Task: estimate the r²SCAN result for In$_{2}$AlNSb$_{2}$ in I$\bar{4}$m2.
Answer: density of states within about 0.2 eV of the Fermi level 0.182 states/eV per atom

Q: What does PBEsol give for TeSe$_{3}$O$_{8}$ in Pm (remark: doubtful: it includes the strain energy of another functional's geometry)?
A: The energy of mixing from SeO2 and TeO2 in the Pmc21 structure is -0.175 meV/atom.

Task: estimate the SevenNet-0 (machine-learned potential) result for SrAl$_{2}$O$_{4}$ in P2$_{1}$/m (remark: without LO-TO splitting).
Answer: top optical phonon 654 cm⁻¹

Q: What does PET-OMAD-S (machine-learned potential) give for Sc3Ir2Ga in P4/mmm?
A: The bulk modulus is 125 GPa.